r²SCAN run on AlIr (Pm-3m), vacancy-assisted Sb migration, on Ir's site, paired with a vacancy of Ir (remark: this method missed its lab check; the ideal crystal is unstable in this method; may not be converged with the cell's size; an upper bound) finished: activation energy of diffusion at a fixed vacancy concentration = 3.87 eV